We ran r2SCAN+rVV10 with HSE06 band edges on Fd-3m La2Hf2O7(110) on P21/c Ba2TiO4(10-1) and found that its VBO (La2Hf2O7 − Ba2TiO4) is 0.199 eV and its CBO (La2Hf2O7 − Ba2TiO4) is 0.339 eV.

We ran r2SCAN+rVV10 with HSE06 band edges on Pnma P2O5(100) on R-3c Al2O3(01-12) and found that its VBO (P2O5 − Al2O3) is -3.42 eV and its CBO (P2O5 − Al2O3) is -4.01 eV.